Simulation summary

At the HSE06 level, an Ar_i center in gallium aluminum antimonide GaAlSb2 [P-4m2, no. 115] (ordered alloy) (remark: a lower state may be missing; this method missed its lab check) shows a sole stable charge state of 0.00 e.
According to r²SCAN molecular dynamics, the recoil ejection of O from the surface of amorphous HfO2 with fluorine, reconstructed (O atom 2.49 Å below the topmost atom, with 2 O-Hf bonds to the surface, recoil along the outward surface normal, 1.19 nm² cell, 0 K) (remark: not checked against measurements; a learned potential made the glass) has an estimated residual outward kinetic energy of O after escape, for a recoil energy of 13.32 eV of 1.40 eV and an estimated residual outward kinetic energy of O after escape, for a recoil energy of 14.51 eV of 2.72 eV.
At the r²SCAN on HSE06 geometries level, Cd on Ga's site next to Mg on Ga's site in zinc-blende GaP [F-43m] (charge -1, spin 1/2, about Cs symmetry, nucleus: P with 3 Ga at 2.33 to 2.35 Å and 1 Cd at 2.52 Å, 3.92 Å from the atom with the most spin) (remark: the isotropic part lacks core polarization) shows a ³¹P Fermi contact hyperfine constant of 83.5 MHz and a dipolar ³¹P hyperfine coupling T (A∥ = A_iso + 2T) of 49.3 MHz.
At the binary-encounter-Bethe (BEB) theory on Hartree-Fock orbitals with an ωB97M-V threshold level, gaseous GeH3(OSiMe3) (name: (trimethylsiloxy)germane) (remark: this method missed its lab check) shows a maximum total EI cross section of 17.1 Å².
According to PBE0-D3(BJ)/SMD//B3LYP-D4 with 12 explicit outer waters, the reaction of [SiO(OH)3]⁻ with C6H6O in water to give [SiO(C6H5O)(OH)2]⁻ and H2O (ligand, in any protonation state: phenolate) (remark: not checked against measurements, and ωB97M-V/SMD's mean absolute error on binding constants is 2.5 log units) has a log10(Keq) at T = 25 °C of -1.7.
At the LDA level, antipolar orthorhombic Pbca Hf0.5Zr0.5O2 (epitaxial constraint: polar phase (011), biaxial strain +3%, orientation of lowest energy for this phase, 1 SQS, Hf16Zr16O64) (remark: not checked against measurements) shows a shortest axis of the pseudocubic unit cell of 4.976 Å, an intermediate edge length of the pseudocubic cell of 5.044 Å and a longest pseudocubic lattice parameter of 5.354 Å.
At the PBEsol level, the band of the Hf-O stretch of OH bonded to Hf (mixed with the bend of OH bonded to Hf; the 2nd highest in wavenumber of 3 such; one mode per cell) at the reacting site before the step Hf-O-H* + InMe3 → Hf-O-InMe2* + CH4 (earlier: HfCl4 binds at O-H and loses Cl as HCl, then H2O replaces the grafted group's Cl with OH, releasing HCl (three times)) on α-cristobalite SiO2(101) surface with 4.9 single silanol groups per nm² (1.6 nm² per periodic cell) (remark: not checked against measurements; less sure, as it couples to atoms that were held) shows an absolute IR intensity A per cell (E-field perpendicular to the surface) of 1.7 km/mol.
According to r²SCAN+rVV10, wurtzite GaN co-doped with Mg (16.7% of cation sites) and Si (16.7% of cation sites) ((0001) film with εxx = εyy = +2% in the film plane, one Ga32Mg8Si8N48 SQS supercell, all dipoles reversed together via the layered hexagonal structure) (remark: this method missed its lab check; real films switch at far lower fields) has an intrinsic Ec from the steepest slope of the path (forward) of 35.5 MV/cm and an Ec,int from the path's maximum slope, backward direction of 36.0 MV/cm.
According to r²SCAN on HSE06 geometries, C_O–C_Al in corundum (Al2O3) (charge 0, spin 1/2, about C1 symmetry, nucleus: C with 1 C at 1.34 Å and 3 Al at 2.06 to 2.23 Å, part of the defect and with the most spin) (remark: in a test radical the isotropic part was over 25% off the all-electron value) has a ¹³C isotropic hyperfine parameter a_iso of 98.7 MHz and a dipolar ¹³C hyperfine coupling constant T (A∥ = a_iso + 2T) of 68.7 MHz.
According to ωB97X-D3(BJ), the product complex of the gas-phase ligand exchange Ir(CH3)F5 + Al(CH3)3 → Ir(CH3)2F4 + Al(CH3)2F (quartet) has an iridium–fluorine distance for the bond that the reaction cleaves of 3.90 Å, a MBO of the Ir–F bond that breaks in the reaction of 0.00, an aluminum–carbon distance for the bond that the reaction cleaves of 3.54 Å, a MBO of the Al–C bond that breaks in the reaction of 0.00, an Ir–C distance (bond formed in the reaction) of 2.04 Å and a MBO(Ir–C) for the bond formed during the reaction of 1.04.
At the PBEsol level, a 6-atom Mn cluster on bare β-Mo2N(001) (remark: the same calculation in r2SCAN+rVV10 missed its lab check; reactions weren't searched for, so a lower one may exist) shows an energy of the surface-bond-breaking configuration relative to the lowest-energy intact configuration of -0.49 eV.
At the LAK on r²SCAN geometries level, a Ga atom (neighbours O at 1.84, 1.85, 1.90 and 1.91 Å; nearest metal Ga at 3.07 Å; 3.9 Å from the defect) at an O vacancy holding one H (charge 0; as H on metal; the missing O was bonded to 1 In and 2 Ga; nearest metals Ga at 1.8 Å, Ga at 2.2 Å, In at 2.2 Å, Ga at 2.9 Å and Ga at 3.3 Å) in amorphous In-Ga-O with In:Ga = 1:5 (remark: a learned potential made the glass; it may ionize in a larger cell; this form is never the stable one in HSE06) shows a Ns↑ − Ns↓ in the atom's PAW sphere of 0.005 electrons, a p-projected spin density integrated over the atomic PAW sphere of 0.005 electrons and a d-orbital spin population in the atom's PAW sphere of 0.007 electrons.
At the PBEsol at r²SCAN's lattice level, Si_Ga–Al_Ga in wurtzite GaN (charge +1, Cs symmetry, local vibrational mode: the 3rd highest of 9 found about its light atoms, mainly a stretch of N-Si) (remark: further local modes may be missing; may lie within the host's longitudinal optical band) shows a mode frequency (harmonic) of 752 cm^-1.
According to r²SCAN+rVV10//rev-vdW-DF2, the elementary step Si2Cl6* → 2 SiCl3* on a NbSi2(10-12) slab with Si termination and 6.5 CH3/nm² precoverage (slab cell with a surface area of 1.53 nm²) (remark: the same calculation in rev-vdW-DF2 missed its lab check on clean surfaces' barriers; the surface itself rearranges; the layer rearranges into a higher form than its reference, and a lower one may exist; may include a further rebuilding of the surface; further bonds break past the saddle) has a forward barrier Ea,fwd, referenced to the adsorbed reactant of 2.17 eV.
According to LAK on r²SCAN geometries, a Zn atom (bonded to 4 O; 3.50 Å from the defect) at interstitial H (charge +1; as a hydroxyl; nearest metals Zn at 2.3 Å, Zn at 2.5 Å, Zn at 2.5 Å, Zn at 2.6 Å and Zn at 2.7 Å) in amorphous Ga-Zn-O with Ga:Zn = 1:5 (remark: such values missed their lab check; a learned potential made the glass) has a ⁶⁷Zn C_Q of -21.6 MHz.
At the RPBE level, Cu diffusion along the Σ7(321)[-111] STGB in fcc Rh (remark: the same calculation in r2SCAN missed its lab check; may depend on the cell's width) shows an activation energy in the easiest direction minus the bulk value of -1.49 eV and an Ea,gb(min) − Ea,bulk + ΔE_seg of -1.66 eV.
According to r2SCAN, a Zn_Nb center in B-Nb2O5 has a no. of unpaired electrons for defect charge +3 of 0.0, a no. of unpaired electrons for defect charge +2 of 1, a no. of unpaired electrons for defect charge +1 of 0.0, a no. of unpaired electrons for defect charge -3 of 0.0 and a Zn site-projected magnetic moment inside the PAW augmentation sphere, defect charge +2 of 0.02 μ_B.
According to RPBE on r²SCAN geometries, V_Zr migration in zirconium silicide ZrSi2 [Cmcm, no. 63] (self-diffusion, cell axes ordered c < a < b, chemical potentials bounded by the elemental phases or by the onset of spontaneous vacancy formation, other compounds not considered) (remark: the same calculation in r2SCAN missed its lab check; a lower path may be missing; diffusion in real samples may be far faster) has a Zr-rich activation energy for diffusion via equilibrium vacancies of 8.09 eV and a Si-rich activation energy for diffusion via equilibrium vacancies of 6.43 eV.
At the r2SCAN level, an O atom (bonded to 1 In and 3 Zn; 3.14 Å from the defect) at an O vacancy (charge 0; the missing O was bonded to 1 In, 2 Ga and 1 Zn; nearest metals In at 1.6 Å, Ga at 2.0 Å, Zn at 2.1 Å, Ga at 2.2 Å and Zn at 3.6 Å) in amorphous In-Ga-Zn-O (In:Ga:Zn = 1:3:2) (remark: not checked against measurements; a learned potential made the glass; with the core hole its sign may differ) shows an initial-state O 1s core-level binding energy shift relative to the O average in the defect-free film of -0.43 eV and an initial-state ΔBE(O 1s) vs. the same atom without the defect of -0.30 eV.
At the r²SCAN ΔSCF on r²SCAN+rVV10 geometries level, a C atom (bonded to 2 H and 2 C) of intact adsorbed Si(nPr)(OMe)3 on Ru(0001)-(2×2) with 0.25 ML of O in hcp sites (0.57 nm⁻² coverage) (remark: not checked against measurements) shows a core-level C 1s binding-energy shift (relative to C bonded to 2 H and 2 C in gaseous Si(nPr)(OMe)3, after adding the adsorbate-free surface's work function) of -0.73 eV, an initial-state part of the C 1s shift (relative to C bonded to 2 H and 2 C in gaseous Si(nPr)(OMe)3, after adding the adsorbate-free surface's work function) of 1.06 eV and a final-state (screening) part of the C 1s shift (relative to C bonded to 2 H and 2 C in gaseous Si(nPr)(OMe)3, after adding the adsorbate-free surface's work function) of -1.79 eV.
According to LAK on r²SCAN geometries, cubic ZnS (F-43m) with I at 1.56% of the S positions and a dopant density of 4.0 × 10²⁰ /cm³ (periodic neutral impurities, r2SCAN lattice of the undoped host, spin-orbit coupling neglected) (remark: the same calculation in HSE06 missed its lab check) has a calculated electron-induced band gap change in the pristine host (jellium model, equal carrier density) of -0.001 eV, a blue shift of the absorption edge of the undoped host at the same electron concentration in jellium of 0.741 eV, an optical effective mass of the undoped host with the same number of electrons added in a jellium background of 0.375 m₀ and a bare free-carrier plasmon energy of the impurity-free host with the same number of added electrons in jellium of 1.21 eV.
According to HSE06 ΔSCF on r²SCAN+rVV10 geometries, a Si atom (in Cl3Si; bonded to 3 Cl, and to P of the surface) of reacted SiCl4 (split into Cl3Si (on P) and Cl (on In)) on pristine InP (110) facet (0.68 nm⁻² coverage) (remark: its lab check passed, but had no case like this; other products may be lower) has a Si 2p3/2 core-level binding energy (CLBE, from the surface's pre-adsorption vacuum level, aligned to one measured peak) of 107.99 eV.
According to r²SCAN with half a core hole, an O atom (neighbours In at 2.10 Å (which has 5 O), In at 2.20 Å (5 O), In at 2.22 Å (6 O), In at 2.23 Å (6 O)) in amorphous form of In2O3 (defect-free, melt-quenched sample 7, broadened by 1 eV, energy scale aligned to the experimental peak of ZnO) (remark: such values missed their lab check; a learned potential made the glass) has an O K-edge absorption onset at a cross section of 0.25 Mb of 531.25 eV, a center of mass of the O K-edge XAS spectrum between 528 and 548 eV of 538.52 eV, an energy position of peak 1 of 3 in the O K-edge X-ray absorption near-edge structure of 533.1 eV, an energy of the 2nd of 3 maxima in the oxygen K-edge X-ray absorption spectrum of 537.1 eV and an O K-edge absorption peak energy (3rd of 3 peaks) of 540.5 eV.
According to r2SCAN, the tungsten carbide WC [P-6m2, no. 187] (isostructural with WC, tensile axis [0001], superposed isotropic tensile stress held at 2 GPa, remaining stresses relaxed, stress and strain with respect to the hydrostatically expanded crystal) (remark: not checked against measurements; approximate; only a few wavevectors were tested) has an ideal strength (true stress, limited by phonon instability) of 81.9 GPa and a tensile engineering strain at first instability of 12.4 %.
At the PBEsol level, the band of the O-H stretch of weakly hydrogen-bonded OH bonded to two Zn (the lower in wavenumber of 2 such; one mode per cell) at the reacting site before the step O-MoO2Cl* + H2O → O-MoO2(OH)* + HCl (earlier: MoO2Cl2 binds at O-H and loses Cl as HCl) on amorphous InGaZnO4 with 6.9 OH/nm² (1.2 nm² per periodic cell) (remark: not checked against measurements; one small patch, and a learned potential made the glass; rough, from few k-points) shows a sum of the two in-plane components of the infrared intensity per cell of 1300 km/mol.
According to r²SCAN ΔSCF, Ti on Mg's site next to interstitial H in MgO [Fm-3m] (charge +1, atom: O with 1 Ti at 2.10 Å and 5 Mg at 2.13 to 2.21 Å, 2.1 Å from the defect) (remark: such values missed their lab check) has an O 1s core-level shift relative to the perfect crystal of 0.62 eV, an initial-state O 1s binding-energy shift with respect to the pristine crystal of 0.99 eV and a final-state term of the O 1s CLS (referenced to the defect-free bulk) of -0.37 eV.
According to r²SCAN on r²SCAN+rVV10 geometries, a free-standing (101) film of 8 cation layers cut from monoclinic (P21/c) Hf0.5Zr0.5O2 (Hf and Zr in alternate planes, with 2 H2O taken up on each face per 41 Å² cell) (remark: not checked against measurements; sensitive to the arrangement of H) has an absolute electrostatic potential energy difference between the vacuum regions on either side of the slab of 0.01 eV.
At the PBEsol level, diffusion of the pair of substitutional S and a vacancy on Ni sites along the (101) twin boundary in MnP-type NiSi (remark: not checked against measurements) shows an energy of the defect at the boundary minus that of the same defect in bulk NiSi of -1.66 eV.
According to ωB97X-D3(BJ), the gas-phase abstraction RhH(CO)4 + Cl → Rh(CO)4 + HCl has a S(products) − S(reactants) at 298 K and 1 bar of 27.5 J/(mol K) and a ZPE contribution to the enthalpy of reaction of -6.2 kJ mol⁻¹.
According to r²SCAN ΔSCF on r²SCAN+rVV10 geometries, a surface Zn atom (bonded to 3 F and O, and to Cl of the adsorbate; 1.3 Å below the adsorbate-free surface's top heavy atom) beside intact adsorbed MoO2Cl2 on fluorinated wurtzite ZnO(10-10) with 11.9 F per nm² (0.75 nm⁻² coverage) (remark: its lab check passed, but had no case like this; the surface is metastable, as it has a lower form; partly dissociated, with a bond stretched by over 18%; its calibration, in a metal, may not carry over; at best metastable, as a reacted form is lower; a bond of the surface opens) has a Zn 2p3/2 core-level binding energy (CLBE, from the surface's pre-adsorption vacuum level, aligned to one measured peak) of 1028.27 eV.
According to r2SCAN, the copper iodide CuI [F-43m, no. 216] (under (111)[1-10] shear, all other stress components relaxed) has a ΔV/V0 at shear strain γ = 1.4% of 0.0 %, a ΔV/V0 at shear strain γ = 3.5% of 0.0 %, a ΔV/V0 at shear strain γ = 7% of -0.1 %, a ΔV/V0 at shear strain γ = 10.5% of -0.2 %, a ΔV/V0 at shear strain γ = 14% of -0.4 % and a ΔV/V0 at shear strain γ = 17.5% of -0.6 %.
According to HSE06, V_B–C_B in h-BN (at the measured lattice, charge -1, spin 1/2, about Cs symmetry, nucleus: B with 3 N at 1.40 to 1.49 Å, 3.75 Å from the atom with the most spin) (remark: in a test radical the isotropic part was over 25% off the all-electron value) has a smallest-magnitude ¹¹B A-tensor principal component of 3.46 MHz, a boron-11 HFC principal value (second largest in magnitude) of 5.90 MHz, a principal ¹¹B hyperfine coupling constant with the largest absolute value of 19.9 MHz and a core-polarization contribution to the ¹¹B isotropic hyperfine coupling constant of 0.07 MHz.